compound  system  method  remark  shortest bond from adsorbate Ru to surface Ru [Å]  shortest adsorbate-to-substrate C–Ru bond distance [Å]  shortest adsorbate-to-substrate H–Ru bond distance [Å]  d_max(Ru-C) within the adsorbate [Å]  longest C-C bond length in the adsorbate [Å]  r(C–H) within the adsorbate [Å]
Ru(CH2CHCCH2)(PhEt) adsorbed on Ru(10-15)  PhEt: ethylbenzene  rev-vdW-DF2  some starts fell apart, so it may be short-lived  2.50  2.16  1.97  2.28  1.53  1.15